Simulation summary

Crystal; Symmetry; Case; Functional; Elastic constant C44 [GPa]; Poisson's ratio (Hill average); Longitudinal speed of sound in a polycrystal [km/s]; Transverse speed of sound in a polycrystal [km/s]; Elastic Debye temperature [K]
TaMnPd₆ intermetallic; P4/mmm, No. 123; under 10 GPa pressure; SevenNet-l3i5 (machine-learned potential); 100.1; 0.331; 5.047; 2.538; 345.7